Computed values

We ran DFT-r2SCAN on triclinic Y5Co2Au2 in P-1 and found that its mean Y Bader volume is 17.1 Å³, its mean Co Bader volume is 26.9 Å³ and its mean Au Bader volume is 34.6 Å³. When orthorhombic Sc2PdSi in Amm2 is calculated with DFT-r2SCAN, the mean Sc Bader volume is 11.5 Å³, the mean Pd Bader volume is 26.3 Å³ and the mean Si Bader volume is 25.1 Å³. We ran DFT-r2SCAN on cubic EuHg2In in Fm-3m and found that its average Bader charge of Eu is 1.32 e, its average Bader charge of Hg is -0.69 e and its average Bader charge of In is 0.07 e. We ran r²SCAN+rVV10 on 1T-TiS2 in P-3m1 and found that its band gap pressure coefficient is -56.8 meV/GPa, its computed change in band gap per unit volumetric strain is 1.84 eV, its computed dE_g^dir/d ln V is 0.46 eV and its bulk modulus −V(∂P/∂V) is 32.4 GPa. Experiment gives it a bulk modulus of 45.9 GPa. We ran DFT-r2SCAN on monoclinic Ti2Nb2Mo3 in C2/m and found that its titanium 3d occupation number per atom is 2.8, its DOS-weighted average of E − EF over occupied Ti 3d states is -1.48 eV, its niobium 4d occupation number per atom is 4.3, its DOS-weighted average of E − EF over occupied Nb 4d states is -1.94 eV, its molybdenum 4d occupation number per atom is 5.4 and its DOS-weighted average of E − EF over occupied Mo 4d states is -1.92 eV. We ran DFT-r2SCAN on trigonal BaMgAu2Ga2 in P-3m1 and found that its N(EF) with SOC is 0.39 per eV per atom. We ran DFT-HSE06 on triclinic CrTcO4Cl in P-1 and found that its maximum absolute site-projected moment within Cr spheres is 2.43 Bohr magnetons, its maximum absolute site-projected moment within Tc spheres is 0.40 Bohr magnetons and its maximum absolute site-projected moment within O spheres is 0.11 Bohr magnetons. We ran r²SCAN+U on monoclinic Cu2Cr2O7 in C2/c and found that its atomic volume is 12.6 Å³/atom.